First-principles data

r2SCAN meta-GGA run on Y7Cu3 (P63mc) finished: Fermi-level density of states = 0.83 per eV per atom
r2SCAN meta-GGA run on SnRh₃ (I4/mmm) finished: Fermi-level density of states = 0.89 per eV per atom
r2SCAN+rVV10 run on Sn₂Hg₃Ag₄Se₉ (P1) finished: volume = 27 A^3/atom
r2SCAN meta-GGA run on ZnLaSr₂ (P4mm) finished: hyperbolic bandwidth = 0.00 eV, mean imaginary part of the interband dielectric function from 800 to 2500 nm = 34
r2SCAN meta-GGA run on In₃MgBa₂ (Cm) finished: formation energy = -0.5 eV/atom
r2SCAN meta-GGA run on Al₉Fe₂La (P6/mmm) finished: volume = 17 A^3/atom
r2SCAN meta-GGA run on CuCrHfS4 (Imma) finished: principal EFG component V_zz at the Cu site = -2.15 ×10²¹ V/m², copper electric field gradient (EFG) asymmetry parameter = 0.77, absolute value of eQV_zz/h at the copper nucleus = 11.5 MHz, Cu NQR frequency ν_NQR (highest line) = 6.27 MHz, principal EFG component V_zz at the Cr site = -1.16 ×10²¹ V/m², chromium electric field gradient (EFG) asymmetry parameter = 0.71
r2SCAN+rVV10 run on C14H15NO6 (P-1) finished: energy above the convex hull = 307 meV atom⁻¹, energy of cohesion = 4.85 eV/atom, mass density = 1.46 g/cm^3
r2SCAN+rVV10 run on C2H7NS (Cc) finished: valence-band separation E_v1 − E_v2 = 0.16 eV
r2SCAN meta-GGA run on Y16Mg3Ir4Al (R3m) finished: principal EFG component V_zz at the Mg site = -0.26 ×10²¹ V/m², magnesium electric field gradient (EFG) asymmetry parameter = 0.90, absolute value of eQV_zz/h at the magnesium nucleus = 1.23 MHz, Mg NQR frequency ν_NQR (highest line) = 0.332 MHz, principal EFG component V_zz at the Al site = 0.23 ×10²¹ V/m², aluminum electric field gradient (EFG) asymmetry parameter = 0.00
r2SCAN meta-GGA run on Sr2Ag3ZnGe4 (P-4m2) finished: imaginary part of the interband dielectric function at 0.5 eV = 93, imaginary part of the interband dielectric function at 0.75 eV = 37, imaginary part of the interband dielectric function at 1 eV = 27, imaginary part of the interband dielectric function at 1.25 eV = 17, imaginary part of the interband dielectric function at 1.5 eV = 11, imaginary part of the interband dielectric function at 2 eV = 5.5
r2SCAN meta-GGA run on SnBeTl₂F₆ (P1) finished: mean Bader charge on thallium atoms = 0.86 e, mean Bader charge on beryllium atoms = 1.78 e, mean Bader charge on tin atoms = 1.60 e, mean Bader charge on fluorine atoms = -0.85 e
r2SCAN meta-GGA run on GaNiRh₂ (Fm3̄m) finished: small-sphere absorption in water over the 400–700 nm range = 13 μm²/μm³, small-sphere absorption in water over the 700–1350 nm range = 3.1 μm²/μm³
r2SCAN+rVV10 run on HfCrTlSe₄ (P2/m) finished: average chromium spin moment with its induced spin polarisation included = 3 μB
r2SCAN meta-GGA run on PdCaAs (Pnma) finished: mass density = 5.70 g/cm^3
r2SCAN meta-GGA run on Sn₄PdRh₃ (Pm) finished: unscreened Drude ħω_p = 4.81 eV, minimum unscreened plasma energy over polarizations = 3.18 eV, energy of the lowest plasmon mode = 15.48 eV, solar absorptance α_s (opaque) = 44 %, T_lum (film thickness 10 nm) = 29 %, hyperbolic bandwidth = 0.00 eV
r2SCAN meta-GGA run on Cu₂Nb (P6/mmm) finished: Nb 4d PDOS at E_F (states/eV/Nb atom) = 0.53, Cu 3d PDOS at E_F (states/eV/Cu atom) = 0.048
r2SCAN meta-GGA run on ErLaO₃ (Pnma) (remark: 4f levels left out) finished: rate of change of the band gap with pressure = 10.2 meV/GPa, computed hydrostatic deformation potential of the gap (dE_g/dlnV) = -1.56 eV, computed a_V (lowest direct gap) = -1.73 eV, bulk modulus B = 153 GPa
r2SCAN+U run on V₂UO₆ (P3̄1m) finished: bulk modulus K = 213 GPa
r2SCAN meta-GGA run on CoHoSi₂ (Cmcm) finished: CIELAB lightness L* = 69, a* (CIELAB colour) = 2, colour coordinate b* = 0.00, chroma C* = 2
r2SCAN+U shifted to the HSE06 gap run on CoSO₄ (cobalt sulfate) (P3₁21) finished: index of refraction at 589 nm for light polarized perpendicular to the c-axis = 1.64, refractive index n in the crystallographic c direction at λ = 589 nm = 1.66
r2SCAN meta-GGA run on Cr₄W₃ (I4/mmm) finished: formation energy = 0.2 eV/atom
r2SCAN meta-GGA run on Ga₃Au₂Mg₃ (Cmcm) (remark: metallic, and in good metals electrons carry most of the heat) finished: bulk modulus divided by modulus of rigidity = 3.80, longitudinal acoustic velocity = 3.70 km/s, sound velocity v_T (shear mode) = 1.63 km/s, mean sound velocity v_m = 1.84 km/s, T_D = 207 K, minimal lattice thermal conductivity (k_min) = 0.55 W/(m K)
r2SCAN meta-GGA run on L21 AlTiCo₂ finished: optical reflectivity R at 450 nm = 53 %, optical reflectivity R at 550 nm = 49 %, optical reflectivity R at 633 nm = 48 %, optical reflectivity R at 650 nm = 48 %